Simulation summary

With revPBE, we obtain for W2SiGe3 (space group Cm) a computed band-gap energy of 0.00 eV. Calculations on V2MnCoAs2 (space group R3m) (-3% biaxial strain in the (11-20) plane) with PBE (remark: without LO-TO splitting) yield a top zone-centre optical mode of 354 cm⁻¹. With PBEsol, we obtain for AgVS2 (space group C2/m) (on the lattice of AgCrS2) a computed band-gap energy of 0.00 eV. With PW91, we obtain for ScInN2 (space group R-3m) (+0.8% biaxial strain in the (0001) plane) a computed band-gap energy of 1.78 eV. Calculations on Ag5CuSn2 (space group Pm) with PBEsol yield an enthalpy of formation of -0.02 eV per atom. Calculations on Sc2Ru3Ni3C2 (space group P-4m2) with MACE-MPA-0 (machine-learned potential) yield an enthalpy of formation of -0.30 eV per atom. With PBE, we obtain for SnAg2In (space group Fm-3m) (at 12 GPa) a N(E) within ~0.2 eV of EF of 0.430 states/eV per atom and an average band velocity magnitude at EF of 11.35 10⁵ m/s. Calculations on V12AlSn3 (space group Pmmm) (at 10 GPa) with r2SCAN (remark: doubtful) yield a N(E) within ~0.4 eV of EF of 1.112 states/eV per atom. With GFN1-xTB (tight binding), we obtain for Ga6P3As2Sb (space group Cm) (-1% biaxial strain in the (010) plane) a strain energy Es of 1.908 meV per atom and an average in-plane stress (σxx + σyy)/2 (tensile > 0) of -1.278 GPa. With PET-MAD-S 1.6 (machine-learned potential), we obtain for Ta5NbN3 (space group Cm) a bulk elastic modulus of 239 GPa. Calculations on MnFe2Pd4Pt5 (space group Pmm2) (-1% uniaxial strain along [010]) with CHGNet 0.3.0 (machine-learned potential) yield a volume per atom of 14.9 Å^3/atom. With PET-OMat-S (machine-learned potential), we obtain for PdAs2O6 (space group P-31m) a bulk elastic modulus of 133 GPa. Calculations on HfZrO4 (space group P-4m2) (-1.5% biaxial strain in the (001) plane, other dimensions held) with HSE06@PBE yield a computed band-gap energy of 6.38 eV. With HSE06@PBE, we obtain for a sheet of SnMgO2 (+1% biaxial strain in its plane) a computed smallest valence-to-conduction band gap at the same k-point of 3.272 eV. Calculations on Na2Li2OSe (space group R-3m) with MACE-MPA-0 (machine-learned potential) yield a lowest zone-centre optic mode frequency (negative when imaginary) of -222.7 cm⁻¹. Calculations on a sheet of Cd2PCl (+1.6% uniaxial strain in its plane, at right angles to a shortest lattice vector) with PBEsol (remark: doubtful) yield a work function of 4.66 eV.